Calculated properties

With r²SCAN+rVV10, we obtain for the band of the symmetric C-H stretch of CH3 bonded to Si (one mode per cell) at the reacting site after the step SiH3CH3(g) → SiH3* + CH3* (at the two atoms of one dimer (bare Si and bare Si)) on H/Si(001)-(2×1) (fully covered apart from the reacting sites) (cell covering 2.4 square nanometres) (remark: the product may have lower forms) an ω_harm of 3022 cm^-1, an anharmonic frequency (Morse estimate) of 2894 cm^-1 and a harmonic freq. (deuterated, H → D) of 2168 cm^-1.
Calculations on HCHO* → HCO* + H* on the Al-terminated Ni2Al3(10-11) surface with optB88-vdW//rev-vdW-DF2 (remark: not checked against measurements) yield a surface reaction energy ΔE, each adsorbate in its own cell of -0.31 eV.
With DFT (r2SCAN), we obtain for an O atom (bonded to 3 Ga; 3.39 Å from the defect) at interstitial H (charge +1; as a hydroxyl; nearest metals Ga at 2.3 Å, Ga at 2.4 Å, Ga at 2.5 Å, Ga at 2.6 Å and Ga at 3.4 Å) in amorphous gallium zinc oxide with an atomic Ga:Zn ratio of 5:1 (remark: not checked against measurements; a learned potential made the glass; includes a lasting rearrangement of the glass; without the cell's charged background, about 0.2 eV higher per unit of positive charge; with the core hole its sign may differ) an O 1s binding energy shift without final-state effects, relative to the O average in the defect-free film of 0.03 eV and an initial-state chemical shift of the O 1s XPS binding energy from the same atom's defect-free value of 0.17 eV.
Calculations on a pair made of a Zr atom occupying an Y lattice site and interstitial H (Zr_{Y}–H_{i}) in cubic Y2O3 (net charge 0, on the yttrium lattice site with 6 Y–O bonds of 2.28 Å) with DFT (r2SCAN) yield a QTAIM charge of a single O atom 0.9 Å away from the defect centre of -1.42 e, a QTAIM charge of a single Y atom 2.0 Å away from the defect centre of 2.19 e, a QTAIM charge of a single O atom 2.4 Å away from the defect centre of -1.44 e, a QTAIM charge of a single Y atom 2.5 Å away from the defect centre of 2.20 e, a ⟨q_Bader⟩ over 3 O atoms at 2.8 Å from the defect centre of -1.45 e and a QTAIM charge of a single O atom 3.3 Å away from the defect centre of -1.44 e.
With HSE06 on r²SCAN geometries, we obtain for an O atom (bonded to 1 In, 1 Ga and 1 Zn; 2.99 Å from the defect) at interstitial H (charge +1; as a hydroxyl; nearest metals Zn at 2.5 Å, Zn at 2.5 Å, Ga at 2.5 Å, In at 2.7 Å and In at 3.2 Å) in a-InGaZnO (In:Ga:Zn = 2:1:2) (remark: such values missed their lab check; a learned potential made the glass) a ¹⁷O C_Q of 4.22 MHz.
Calculations on layered hexagonal (held flat) ZnO with Cd on 25% of the cation sites (clamped to the wurtzite phase's (0001) plane at -3% biaxial strain, one quasi-random Zn36Cd12O48 cell) with DFT (PBEsol) (remark: not checked against measurements) yield a lattice constant a of 3.221 Å and a c of 5.771 Å.
With DFT (r2SCAN), we obtain for a C atom occupying an O lattice site (C_{O}) in monoclinic ZrO2 (threefold-coordinated O site, -2 charge state) a distance of the carbon atom from its nominal lattice position of 0.25 Å.
With r²SCAN on HSE06 geometries, we obtain for a pair made of a F atom occupying an O lattice site and a La atom occupying a Zr lattice site (F_{O}–La_{Zr}) in zircon-type ZrSiO4 (charge +1, spin 1/2, about C1 symmetry, nucleus: F with 1 Si at 1.65 Å, 1 La at 2.41 Å and 1 Zr at 2.48 Å, part of the defect, 5.44 Å from the atom with the most spin) (remark: the defect's images may have set the spin's place; in a test radical the isotropic part was over 25% off the all-electron value) an isotropic ¹⁹F hyperfine coupling constant of -0.25 MHz and a ¹⁹F dipolar hyperfine coupling T (A∥ = A_iso + 2T) of 0.40 MHz.
With BEEF-vdW on rev-vdW-DF2 geometries, we obtain for an ordered monolayer of the phosphonic acid C11H25O3P (R-PO(OH)2 → RPO3H* + H*, R = undecyl, H* on a surface anion) on bare wurtzite ZnO(10-10) (3.98 molecules per nm², 2 per cell) (remark: this kind of calculation missed its lab check; such changes were mostly too negative; a proton has passed between the heads, so the equation gives their average form) a surface-dipole contribution to the work function change on coating (vacuum-level step, no band bending) of -0.14 eV.
Calculations on the loss of one N(CH3)2 ligand from adsorbed AlH(N(CH3)2)2, giving AlH(N(CH3)2)* and N(CH3)2*, on Al/Ru-terminated RuAl(110) with r²SCAN+rVV10//rev-vdW-DF2 (remark: the same calculation in rev-vdW-DF2 missed its lab check; the slab's lower magnetic state isn't used) yield a reaction barrier measured from the adsorbed reactant of 0.61 eV and an apparent activation barrier, referenced to the gas-phase reactant of -3.31 eV.
Calculations on a Co atom occupying an In lattice site (Co_{In}) in zinc indium gallium oxide (ZnInGaO4) (R3m) (ordered approximant, 1×10²⁶ neutral defects/m³) with r²SCAN + T-matrix and Boltzmann transport (remark: this method missed its lab check; the real, disordered material conducts heat much less well) yield an avg. phonon-defect scattering rate (ΔIFC only, f = 0.5 THz) of 0.0053 ns⁻¹, an avg. phonon-defect scattering rate (ΔIFC only, f = 1 THz) of 0.086 ns⁻¹ and an avg. phonon-defect scattering rate (ΔIFC only, f = 1.5 THz) of 0.46 ns⁻¹.
Calculations on gaseous SbMe2(SMe) (name: (methanethiolato)dimethylantimony) with binary-encounter-Bethe (BEB) theory on G0W0 levels//ωB97X-D3(BJ) (remark: not checked against measurements) yield a Maxwell-averaged electron ionisation rate coefficient ⟨σv⟩ at Te = 2 eV of 9.6e-16 m³/s, a Maxwell-averaged electron ionisation rate coefficient ⟨σv⟩ at Te = 3 eV of 6.3e-15 m³/s, a Maxwell-averaged electron ionisation rate coefficient ⟨σv⟩ at Te = 5 eV of 3.5e-14 m³/s and a Maxwell-averaged electron ionisation rate coefficient ⟨σv⟩ at Te = 10 eV of 1.6e-13 m³/s.
With rev-vdW-DF2, we obtain for the band of the antisymmetric C-H stretch of CH3 bonded to C (the 3rd highest in wavenumber of 3 such; one mode per cell) at the reacting site after the step ZnEt2 → ZnEt* + Et* on bare Mo(110) (1.1 nm² cell) (remark: such values missed their lab check in r2SCAN+rVV10; the product may have lower forms) an ω_harm of 2939 cm^-1.
With DFT (r2SCAN), we obtain for Mg on Ga's site next to O on P's site in zinc-blende GaP (F-43m) (charge 0, C3v symmetry, local vibrational mode: the 2nd highest of 2, 2-fold degenerate, in a phonon gap) (remark: its lab check passed, but had no case like this; the cell may be too small) an isotopic shift in harmonic frequency when the defect's ¹⁶O is replaced by ¹⁸O of -9.3 cm^-1 and a harmonic isotopic frequency shift on replacing ²⁴Mg with ²⁶Mg at the defect's Mg site of -0.2 cm^-1.
With RPBE//rev-vdW-DF2, we obtain for MoF6 on CH3-precovered (6.5 nm⁻²) Si-terminated tetragonal MoSi2(112) (1.24 nm² of surface per periodic cell) (remark: the same calculation in rev-vdW-DF2 missed its lab check on clean surfaces; the surface itself rearranges; the layer rearranges into a higher form than its reference, and a lower one may exist; the layer has a lower arrangement that the search missed; may include a further rebuilding of the surface) an energy of adsorption (negative = exothermic) of 0.18 eV.
With HSE06 (relaxed in HSE06), we obtain for an O vacancy in amorphous In-Hf-Zn oxide (In:Hf:Zn = 3:1:2) (mean over sites) (remark: a learned potential made the glass; probably too shallow; leaves out levels buried in the valence band, so may be too shallow; some of its traps are shallow in r2SCAN, and may ionise in a larger cell) an occupied defect Kohn–Sham eigenvalue relative to the CBM, charge 0 of -1.46 eV.
Calculations on the first transition state in the aqueous oxidation of the Si-Si bond of SiF2-Si on an edge of a ten-atom cage cut from silicon and capped with H, as on a (100) face (a cluster model of silicon) by H2O2 with HCl (3 further explicit waters, etchant at 1 mol/L, its parts already together, multistep oxidation; at this point: Si-O forms and H transfer) with B3LYP-D4/C-PCM yield a Si–Si_LG distance (LG: leaving group) of 2.363 Å, an absolute value of the imaginary frequency of 490 cm^-1, a forming Si–O bond distance of 2.002 Å and an angle between the forming bond and the leaving-group bond of 85 °.
Calculations on a lone Bi ad-atom directly on InP(110), with no layer in between with r²SCAN+rVV10 (remark: this method missed its lab check on barriers; a lower route may have been missed) yield a hopping barrier along the easiest diffusion direction of 0.386 eV.
Calculations on the aqueous oxidation of the Si-Si bond of Si(OH)3-SiH2BH3⁻ (a cluster model of boron-doped silicon) by peracetic acid (with 3 extra water molecules treated explicitly, 1 mol L⁻¹ etchant, oxidation via a multistep mechanism) with ωB97M-V/SMD//B3LYP-D4 (remark: this method missed its lab check) yield an E_elec(RC) rel. to isolated reactants of -51.7 kJ/mol, a relative electronic energy of TS1 (Si–O bond forming, separated reactants = 0) of 11.5 kJ/mol, an electronic energy of intermediate 1 (adduct) referenced to the infinitely separated reactants of 9.7 kJ/mol, a TS2 electronic energy (H transfer, vs. free reactants) of 8.9 kJ/mol, a ΔEel(separated reactants → adduct IM2) of -10.6 kJ/mol and an electronic energy of the third transition state relative to the separated reactants (Si-O forms, Si-Si breaks, O-O breaks and 2 H transfers) of 14.5 kJ/mol.
Calculations on Bi on Al's site in alpha-AlF3 (R-3c) with hybrid DFT (HSE06) yield a dNN(Bi–F) at q = -1 of 2.20 Å, a Bi dopant offset from the lattice site at q = -1 of 0.45 Å, a dNN(Bi–F) at q = -2 of 2.13 Å and a Bi dopant offset from the lattice site at q = -2 of 0.86 Å.
With LAK on r²SCAN geometries, we obtain for an O atom (neighbours Ga at 1.81 Å (which has 4 O), Zn at 1.91 Å (4 O), In at 2.24 Å (5 O); 3.52 Å from the defect) at an O vacancy holding one H (charge -1; as H on metal; the missing O was bonded to 2 In and 2 Zn; nearest metals In at 1.7 Å, In at 2.1 Å, Zn at 2.3 Å, Zn at 2.3 Å and In at 3.2 Å) in a-InGaZnO (In:Ga:Zn = 4:2:3) (remark: such values missed their lab check; a learned potential made the glass; metals trap two of the electrons, and in HSE06 such forms are almost never as stable as charge +1) a ¹⁷O C_Q of 4.82 MHz and an electric field gradient asymmetry parameter of 0.09.
Calculations on an O vacancy with added N near the interface of amorphous Al2O3 on amorphous InGaZnO4 (2.4 Å into the amorphous InGaZnO4 from interface 1) with hybrid DFT (HSE06) (remark: one site in one model; one charge is only metastable; the glass itself may hold the carrier; the defect moves or rebonds away from this site; includes a wider rearrangement of the stack; its depth differs with its charge; this method missed its lab check) yield a defect level (+4/+3) above EV of a-InGaZnO4 of 3.43 eV.
Calculations on a pair made of an Al atom occupying a Si lattice site and a F atom occupying an O lattice site (Al_{Si}–F_{O}) in sinoite (Si2N2O) (charge -1, spin 1/2, about C1 symmetry, nucleus: Al with 3 N at 1.83 to 1.87 Å and 1 F at 1.84 Å, part of the defect, 2.86 Å from the atom with the most spin) with hybrid DFT (HSE06) (remark: this charge is never the stable one) yield an e²qQ/h of ²⁷Al of 9.69 MHz, an asymmetry parameter η of 0.44, an integrated spin magnetization in the atom's Voronoi volume of 0.123 electrons, a net s-electron spin within the atom's projector augmented-wave sphere of 0.007 electrons, a site-projected net spin of p character (PAW sphere) of 0.015 electrons and a d-orbital spin population in the atom's PAW sphere of 0.006 electrons.
With collision-limit rate theory on PBE0-D3(BJ)//ωB97X-D3(BJ), we obtain for the gas-phase conversion of W(CH3O)3Cl2 to W(CH3O)4Cl via protonolysis by CH3OH with release of HCl (remark: the same calculation in ωB97M-V missed its lab check on rates; no saddle was found, and the real rate may be far lower; a second search found a slower path, over a saddle; strong spin-orbit coupling is left out) an upper bound on log10 k_HPL at 100 °C (k in cm³/molecule/s) of -13.7, an upper bound on log10 k_HPL at 200 °C (k in cm³/molecule/s) of -13.0, an upper bound on log10 k_HPL at 300 °C (k in cm³/molecule/s) of -12.6 and an upper bound on log10 k_HPL at 400 °C (k in cm³/molecule/s) of -12.2.
With r²SCAN on HSE06 geometries, we obtain for a pair made of a S atom occupying an O lattice site and interstitial O (S_{O}–O_{i}) in alpha-quartz SiO2 (P3_221) (charge -1, spin 1/2, about C1 symmetry, nucleus: O with 2 Si at 1.57 to 1.71 Å, 2.72 Å from the atom with the most spin) (remark: this charge is never the stable one) an eQV_zz/h at the ¹⁷O nucleus of -5.11 MHz and an integrated spin magnetization in the atom's Voronoi volume of 0.017 electrons.
Calculations on an O atom (bonded to 2 Hf at 1.97 to 2.04 Å and 1 Zn at 2.08 Å; 2.5 Å from the defect's centre; 1.6 Å into the amorphous HfO2 from the interface) at interstitial O (charge -2; 0.7 Å into the amorphous HfO2 from the interface) in a stack of a-HfO2 on a-In3GaZn2O8 with HSE06 ΔSCF (remark: atoms' shifts narrowly missed their lab check; one small model of the interface; includes a wider rearrangement of the stack) yield an O 1s core-level shift with respect to the mean binding energy in the interior of a-HfO2 without the defect of -1.02 eV.
Calculations on Zn on Al's site near the interface of amorphous Al2O3 on amorphous In3GaZn2O8 (2.3 Å into the amorphous Al2O3 from interface 2, at a site bonded to 4 O) with DFT (r2SCAN) (remark: one site in one model; shallow levels aren't counted) yield a thermodynamically stable charge state for all Fermi levels in the gap of amorphous In3GaZn2O8 of -1 e.
With TASK, we obtain for interstitial N near the interface of amorphous SiO2 on amorphous InGaZnO4 (1.8 Å into the amorphous InGaZnO4 from interface 2, bonded to 1 Ga + 2 O at charge +3, bonded to 1 In + 1 O + 1 Si + 1 Zn at charge -1) (remark: one site in one model; shallow levels aren't counted; includes a wider rearrangement of the stack; a more oxidized form may be more stable; its depth differs with its charge) a stable charge state q at EF = EV (amorphous InGaZnO4) of 3 e and a defect charge state with the Fermi level at the conduction band edge of amorphous InGaZnO4 of -1 e.
With HSE06 on r²SCAN geometries, we obtain for O-substituted BP (F-43m, P-site dopant fraction 3.12%, dopant concentration 1.3×10²¹ cm⁻³) (periodically repeated neutral impurity with 3m point symmetry, at the pure host's r2SCAN lattice constants, SOC not included) (remark: not checked against measurements) an impurity scattering potential for electrons (rms matrix element times cell volume) at q = 0.69 Å⁻¹ and 0.04 eV from the conduction band edge of 92 eV Å³.
Calculations on C atoms randomly occupying interstitial sites in CoAl intermetallic (Pm-3m) (11.8 for every 100 sites of the host lattice, starting from ferromagnetic order) with DFT (PBEsol) (remark: a cell changed shape, which a film might not allow; not fully relaxed) yield a minimum C–C nearest-neighbor distance of 2.77 Å, a minimum interatomic distance r_min for C-Al pairs of 1.96 Å, a minimum interatomic distance r_min for C-Co pairs of 1.68 Å, a minimum Al–Al nearest-neighbor distance of 2.61 Å, a minimum interatomic distance r_min for Al-Co pairs of 2.24 Å and a minimum Co–Co nearest-neighbor distance of 2.46 Å.
With ωB97M-V/SMD//B3LYP-D4, we obtain for aqueous germanium–germanium bond oxidation in the Ge(OH)2F–GeH3 cluster model of Ge with HO2⁻ as the oxidant (with 3 extra water molecules treated explicitly, 1 mol L⁻¹ etchant, oxidation via a multistep mechanism) (remark: this method missed its lab check) a Gibbs free energy of the reactant complex relative to the separated reactants at 25 °C of 4.7 kJ/mol, a ΔG of TS1 for Ge-O bond formation at 25 °C with respect to the separate reactants of 10.6 kJ/mol, a free energy ΔG of the reaction intermediate referenced to infinitely separated reactants (adduct, 25 °C) of -22.2 kJ/mol and a relative free energy of the product complex (PC) at 25 °C, with the sum of the isolated reactants set to zero of -399.4 kJ/mol.
With binary-encounter-Bethe (BEB) theory on Hartree-Fock orbitals with an ωB97M-V threshold, we obtain for gaseous CrO2Cl (name: chlorodioxochromium) (remark: not checked against measurements; its ionization threshold is unsure) a σ_ion (total, electron impact, 12 eV) of 0.0277 Å².